Simulation summary

We ran PET-MAD-S 1.6 (machine-learned potential) on an indium dopant on a germanium site in La<sub>2</sub>Rh<sub>3</sub>Ge (R-3m) (1 in 4) and found that its ΔE<sub>sub</sub> is 0.74 eV. When the Ba<sub>2</sub>SrS<sub>3</sub>(10-10) surface (P-3m1) (7.6 Å film) is calculated with r²SCAN, the surface energy per unit area is 0.93 J m⁻². We ran PBEsol on neutral argon at an interstitial site in silver selenogallate (P-4m2) (32-atom cell, from the pure elements) and found that its defect formation enthalpy ΔH<sub>f</sub> is 2.41 eV. We ran PBEsol on the Y<sub>2</sub>RuFe<sub>3</sub>(10-10) surface (P6<sub>3</sub>/mmc) (13.1 Å film) and found that its E<sub>vac</sub> − E<sub>F</sub> is 2.98 eV. When Au<sub>2</sub>Sn<sub>3</sub> (P6<sub>3</sub>/mmc) is calculated with r2SCAN+rVV10, the theoretical bandgap energy is 0.00 eV. We ran r2SCAN+D3(BJ) on an antimony dopant on a sulfur site (site 2 of 4) in Ta<sub>2</sub>WMoS<sub>8</sub> (P-6m2) (12.5% Sb) and found that its lattice parameter a is 3.248 Å, its c is 25.26 Å, its avg. dopant–NN distance (3 neighbors) is 2.892 Å and its ΔV/V (per-atom volumes) is 2.906 %. We ran PBEsol on Hf<sub>3</sub>Si (Pm-3n) and found that its electronic density of states near the Fermi level (within about 0.4 eV) is 1.064 states/eV per atom. When the MgLa<sub>2</sub>(001) surface (Cmcm) (14.3 Å film) is calculated with PBEsol+D3(BJ) (remark: doubtful: it includes the strain energy of another functional's geometry), the surface energy per unit area is 1.12 J m⁻². We ran HSE06 on the AuSn<sub>4</sub>Sb<sub>3</sub>(010) surface (Pmn2<sub>1</sub>) (8.0 Å film) and found that its electron affinity is 4.15 eV. When a neutral Cu-on-Ni antisite (site 3 of 3) in Y2Ni4CuP3 (P-4m2) (40-atom cell, from the pure elements) is calculated with HSE06 (remark: doubtful: it includes the strain energy of another functional's geometry), the defect formation enthalpy ΔH<sub>f</sub> is 0.79 eV. When the (001) surface of Ti2Mo (I4/mmm) (18.9 Å film) is calculated with LDA (remark: doubtful: it includes the strain energy of another functional's geometry), the surface energy per unit area is 1.70 J m⁻². We ran PBEsol on NiAg3Cu2Al8 (Pm) (remark: doubtful: the k-mesh, or the interpolation on it, may be too coarse) and found that its lattice parameter a is 4.982 Å and its b-axis lattice constant is 2.841 Å. When a neutral missing tellurium atom (site 1 of 3) in In<sub>2</sub>Ga<sub>2</sub>SeTe<sub>3</sub> (P3m1) (32-atom cell, from the pure elements) is calculated with PET-OMat-S+D3(BJ) (machine-learned potential), the defect formation enthalpy ΔH<sub>f</sub> is 1.72 eV. We ran PET-OMat-S (machine-learned potential) on HfTiSi (P4/nmm) and found that its formation enthalpy is -0.72 eV per atom. When a tungsten dopant on a titanium site in Ti<sub>6</sub>N (C2/m) (1 in 24) is calculated with TM, the electronic density of states near the Fermi level (within about 0.4 eV) is 0.913 states/eV per atom. We ran HSE12s on the CaMnFeGe<sub>2</sub>(100) surface (I-4m2) (5.8 Å film) and found that its theoretical bandgap energy is 0.00 eV.